First-principles data

[RPBE ΔSCF on r²SCAN+rVV10 geometries] clean C54-TiSi₂(001) slab, surface Ti atom (bonded to 7 Si, and to F of the adsorbate; level with the adsorbate-free surface's top heavy atom; one of 2 alike) beside reacted octafluorocyclobutane (split into F (on Ti), C4F5 (on Ti) and 2 × F (on Si and Ti)), at a coverage of 0.64/nm² (remark: its lab check passed, but had no case like this; the thin slab distorts; the surface is metastable, as it has a lower form; its calibration, in a metal, may not carry over; other products may be lower): binding energy of the Ti 2p3/2 photoemission line (zero at the Fermi level, calibrated using one measured line) = 454.04 eV
[optB86b-vdW on r²SCAN geometries] TiN (titanium nitride) [Fm3̄m], iron diffusion via vacancies, replacing nitrogen, with a nitrogen-site vacancy as its partner (remark: not checked against measurements; activation energies built on it missed their lab check): E_m (3D) = 2.42 eV, highest saddle-point energy for solute jumps, relative to the most stable solute–vacancy pair = 0.68 eV
[HSE06 on r²SCAN+rVV10 geometries] wurtzite GaN with B on 2.08% of the cation sites, stress-free, one quasi-random Ga47BN48 cell, uniform polarization reversal through the layered hexagonal structure (remark: not checked against measurements): energy barrier for polarization reversal = 479.5 meV per formula unit
[HSE06 ΔSCF on r²SCAN geometries] amorphous indium gallium zinc oxide with an atomic ratio of In:Ga:Zn = 5:1:3, O atom (of those within 4 Å) whose 1s level changes most at an O vacancy (charge +2) (remark: not checked against measurements; a learned potential made the glass; some sites aren't minima in HSE06; some sites include a lasting rearrangement of the glass): O 1s binding energy shift scatter (1σ, 16 sites) = 0.34 eV
[r²SCAN+rVV10] β-Si₃N₄(0001) slab covered with 6.0 F/nm² and 6.0 NH/nm², etch step (*N)2(*NH)SiF + CH3F(g) → (*N)2SiF2 + *NH(CH3) (CH3F breaking the Si-N back bond (to *NH)), cell area 1.50 nm² (remark: charges from the smooth valence density): combined Bader charge of the atoms originally in the gas phase, with the products still adsorbed = -0.42 e
[ωB97M-V//ωB97X-D3(BJ)] gas-phase dissociation thiophene⁺ → C4H3S⁺ (SMILES [c]1ccsc1) + H (remark: not checked against measurements; a ground state's spin is unsure): dissociation energy at 0 K = 4.81 eV
[r2SCAN] c-boron nitride, Sn_B, charge state +1: distance of the tin atom from its nominal lattice position = 0.00 Å
[ωB97M-V//ωB97X-D3(BJ)] gas-phase ligand exchange Ru(C2H5)Cp(CO)2 + AlCl3 → Ru(C2H5)Cl(CO)2 + AlCpCl2 (remark: not checked against measurements): enthalpy change of the reaction at 298 K = 156.2 kJ mol⁻¹, Gibbs free energy of reaction at 100 °C and 1 bar = 143.7 kJ mol⁻¹, Gibbs free energy of reaction at 200 °C and 1 bar = 140.2 kJ mol⁻¹, Gibbs free energy of reaction at 300 °C and 1 bar = 136.8 kJ mol⁻¹, Gibbs free energy of reaction at 400 °C and 1 bar = 133.3 kJ mol⁻¹
[PBE0-D3(BJ)//ωB97X-D3(BJ)] gas-phase dissociative electron attachment e⁻ + SiH3(iPr) → SiH3 + iPr⁻ (remark: not checked against measurements): thermochemical onset at 0 K = 3.64 eV
[scalar-relativistic r²SCAN] isolated neutral Ge–Os atom pair, positive sign corresponds to δ+ on Os, lowest electronic state obtained: dipole at 0.8 Å internuclear separation = -1.17 D, dipole at 0.9 Å internuclear separation = -1.04 D, dipole at 1 Å internuclear separation = -0.84 D, dipole at 1.1 Å internuclear separation = -0.55 D, dipole at 1.2 Å internuclear separation = -0.27 D, dipole at 1.3 Å internuclear separation = -0.31 D
[r²SCAN with a full core hole] amorphous InGaZnO4, O atom (neighbours In at 2.09 Å (which has 5 O), In at 2.10 Å (5 O), In at 2.14 Å (5 O); 2.63 Å from the defect) at an O vacancy (charge +2; the missing O was bonded to 2 In and 2 Zn; nearest metals Zn at 2.2 Å, In at 2.4 Å, In at 2.4 Å, Ga at 3.0 Å and Zn at 3.5 Å) (remark: such values missed their lab check; a learned potential made the glass; includes a lasting rearrangement of the glass): ΔE_onset (O K-edge XAS, relative to the same atom without the defect) = -0.21 eV, O K-edge XAS centroid shift vs. the same atom in the defect-free structure = 0.24 eV
[ωB97X-D3(BJ)] gaseous SnH3(SMe), name: trihydrido(methanethiolato)tin: Sn Hirshfeld charge = 0.38 e, Hirshfeld partial charge of each terminal H ligand at the Sn center = -0.08 e, Hirshfeld charge on the methanethiolato ligand = -0.13 e
[transition-state theory with Eckart tunneling on r²SCAN-D4//ωB97X-D3(BJ)] BCl₃ + HI → BCl₂I + HCl (gas-phase protonolysis) (remark: the same calculation in ωB97M-V missed its lab check on rates): log10(k_∞/cm³ molecule⁻¹ s⁻¹) at 100 °C = -24.9, log10(k_∞/cm³ molecule⁻¹ s⁻¹) at 200 °C = -22.3, log10(k_∞/cm³ molecule⁻¹ s⁻¹) at 300 °C = -20.6, log10(k_∞/cm³ molecule⁻¹ s⁻¹) at 400 °C = -19.3
[r²SCAN+rVV10] hydroxylated m-ZrO₂(1̄11) surface (4.5 bridging OH/nm²), reaction O-[C4H12NSi]* + MoO2Cl2 → O-MoOCl2(O[C4H12NSi])* at a full inhibitor layer of bis(dimethylamino)dimethylsilane (bound by SiMe2(NMe2)2 + H* → SiC4H12N* + C2H7N; 2.3 per nm²), surface cell area 1.33 nm² (remark: not checked against measurements; the reference layer relaxed to a lower form; the top may be a constrained point on the way into the layer): TS energy relative to separated reactants = 1.33 eV
[r2SCAN] V_O–2H complex near the a-SiO₂/a-InGaZnO₄ interface in model 2, depth in a-SiO₂ = 5.7 Å, relative to interface 1 (remark: one site in one model; the passivant doesn't stay bonded at the defect; its depth differs with its charge; this method missed its lab check): O–H bond length in charge state +4 = 0.994 Å, ω_e of the O-H stretch, charge state +4 = 3176 cm⁻¹, O-H stretching-mode wavenumber including anharmonicity, charge state +4 = 2847 cm⁻¹, harmonic O-D bond-stretching wavenumber, charge state q = +4 = 2312 cm⁻¹, anharmonic O-deuterium stretching vibrational frequency in the +4 charge state = 2140 cm⁻¹
[r2SCAN] amorphous In-Ga-Zn oxide (In:Ga:Zn = 1:1:2), In atom (with a share of the trapped electrons; neighbours O at 2.10, 2.21, 2.22 and 2.64 Å; nearest metal Zn at 2.60 Å; 1.75 Å from the defect) at an O vacancy holding one H (charge -1; as H on metal; the missing O was bonded to 2 Ga and 1 Zn; nearest metals In at 1.8 Å, Zn at 2.1 Å, Ga at 2.7 Å, In at 3.0 Å and Ga at 3.1 Å) (remark: not checked against measurements; a learned potential made the glass; it may ionize in a larger cell; metals trap two of the electrons, and in HSE06 such forms are almost never as stable as charge +1; without the cell's charged background, about 0.2 eV higher per unit of positive charge; with the core hole its sign may differ): initial-state In 1s core-level binding energy shift relative to the In average in the defect-free film = 0.02 eV, In 1s binding energy shift in the initial-state approximation, relative to the same atom without the defect = -0.23 eV